Computed values

At the r2SCAN+rVV10 level, the reaction [C6H6N]* + Mo(MeCp)(CO)2(NO) → [C6H6N]Mo(MeCp)(CO)(NO)* + CO (Mo(MeCp)(CO)2(NO) = dicarbonyl(methylcyclopentadienyl)(nitrosyl)molybdenum) at a full inhibitor layer of aniline (bound by aniline + OH* → C6H6N* + H2O; 4.5 per nm²) on amorphous Al2O3 with 7.2 OH per nm² (1.11 nm² cell) (remark: not checked against measurements; from a constrained structure, not a true saddle; one patch of a glass that a learned potential made; the slab has a lower form) shows a ΔE‡ relative to the separated reactants of 4.19 eV and an activation barrier relative to the adsorbed state of 4.78 eV. According to ωB97M-V/C-PCM//B3LYP-D4, the aqueous cleavage of the Ge-Ge bond of GeH(OH)2-GeH3 (a cluster model of germanium) by HF (3 further explicit waters, etchant at 1 mol/L, associative path) (remark: this method missed its lab check; ωB97M-V's barriers for Ge and SiGe are far above those from measured etch rates) has a ΔG‡ at 25 °C (maximum rise in G from the reactants or any prior minimum) of 147.7 kJ/mol and a log10 of the pseudo-first-order Eyring rate constant per bond in s⁻¹ at 25 °C and 1 mol/L etchant of -13.1. At the RPBE on rescaled rev-vdW-DF2 geometries level, Ag in place of one Co atom 3.8 Å below the Si-terminated CoSi2(111) surface (remark: the same calculation in rev-vdW-DF2 missed its lab check on pure metals; the thin clean slab is slightly more stable with its upper planes slid) shows an E_f(Ag_Co) vs. solid Ag and FM bulk Co of 2.85 eV. According to rev-vdW-DF2//r2SCAN+rVV10, HNEt2 adsorbed on α-quartz SiO2(0001) with 9.7 geminal silanols per nm² (coverage 0.70 per nm², reacted: C4H12N (with H from the surface, unbound)) (remark: the same calculation in r2SCAN+rVV10 missed its lab check; other products may be lower) has an adsorption energy of the reacted state relative to the gas-phase molecule (negative if exothermic) of -0.92 eV. According to r2SCAN on r2SCAN+rVV10 geometries, the reaction Si-O + H2O → Si-OH + H-O of one molecule with one Si-O bond in Al2SiO5 in the amorphous state (minimum encountered when sampling such bonds) (remark: the same calculation in r2SCAN+rVV10 missed its lab check on reaction energies; a learned potential made the glass; the search is unsure in glasses with a metal) has an energy change on reaction, starting from the free gas and the gas-free glass (negative when favoured) of -0.87 eV. At the HSE06 (partly with r2SCAN force constants) + T-matrix and Boltzmann transport level, substitutional indium (In(Ge)) in Ge-I (1E20 defects/cc, defect charge -1, free-carrier scattering off) (remark: the same calculation in r2SCAN missed its lab check on dopants that give free carriers) shows a suppression of the phonon thermal conductivity at 300 K of 28 % and a defect-induced thermal resistivity at 300 K of 5.9 m K/kW. According to CCSD(T)//ωB97X-D3(BJ), the gas-phase dissociative electron attachment e⁻ + RhMe2 → RhMe⁻ + CH3 (remark: not checked against measurements; spin-contaminated) has a 0 K thermochemical limit for the reaction of 1.45 eV. According to binary-encounter-Bethe (BEB) theory on Hartree-Fock orbitals with an ωB97M-V threshold, gaseous SrMe2 (name: dimethylstrontium) (remark: not checked against measurements) has a k_iz (Maxwellian, T_e = 2 eV) of 1.4e-15 m³/s, a k_iz (Maxwellian, T_e = 3 eV) of 7.3e-15 m³/s, a k_iz (Maxwellian, T_e = 5 eV) of 3.2e-14 m³/s and a k_iz (Maxwellian, T_e = 10 eV) of 1.2e-13 m³/s.